First-principles data

sodium selenate (Na2SeO4) (Fddd, No. 70) | HSE | computed electronic band gap: 5.65 eV
As1 Ca1 Pt2 (P63/mmc, No. 194) | r2SCAN+rVV10 | E_f: -0.69 eV per atom
Be1 Cl5 La1 (P-1, No. 2) | r2SCAN+rVV10 | D_calc: 3.06 g/cm^3 | atomisation energy per atom: 4.41 eV per atom
Cs4 Pd1 Te2 (R-3m, No. 166) | HSE | computed electronic band gap: 2.13 eV
monosilane (SiH4) (I-43m, No. 217) | r2SCAN+D3 | computed direct gap E_g^dir: 7.43 eV
LiTa(BO3)2 (R-3) | r²SCAN | net magnetic moment μ: 0.00 μB/atom
Br6 Cs2 In1 Sc1 (Fm-3m, No. 225) | HSE | computed direct gap E_g^dir: 3.02 eV
D019 WCo3 (P63/mmc) | r²SCAN | D_calc: 13.02 g/cm^3 | ΔE vs. competing phases: 88 meV/atom | atomisation energy per atom: 5.45 eV per atom | total DOS at the Fermi energy: 0.67 per eV per atom